Calculated properties

- Lu2O3 (lutetium oxide) (R-3c, rhombohedral), (10-11) surface plane, thickness t = 9.2 Å: HSE06 computed lowest direct band-gap energy E_dir 4.303 eV; vs lab value: bulk Lu2O3 (Ia-3): band gap = 5.5 eV
- Cd5SSe4 (I-4m2), (100) surface, 6.4 Å film: HSE06 computed lowest direct band-gap energy E_dir 2.329 eV
- AgLaOSe (P4/nmm, tetragonal), (100) surface plane, thickness t = 8.2 Å: r2SCAN computed lowest direct band-gap energy E_dir 1.365 eV
- Pb2CaO2Cl2 (C2/m, monoclinic): HSE06 computed lowest direct band-gap energy E_dir 3.530 eV
- BaTeS3 (Pnma, orthorhombic), (001) surface plane, thickness t = 16.5 Å: WC computed lowest direct band-gap energy E_dir 1.949 eV
- ZrGeO4 (zirconium germanate) (P21/c, monoclinic), (010) surface plane, thickness t = 4.7 Å: WC computed lowest direct band-gap energy E_dir 2.925 eV
- AlCd2AgS4 (I-42m, tetragonal), (100) surface plane, thickness t = 11.5 Å: HSE06 computed lowest direct band-gap energy E_dir 2.403 eV
- Mo5S3Se7 (Cm, monoclinic), two-dimensional crystal, 1 monolayer: HSE06+D3(BJ) computed lowest direct band-gap energy E_dir 1.977 eV, m_h* (harmonic average over directions) 0.525 m_0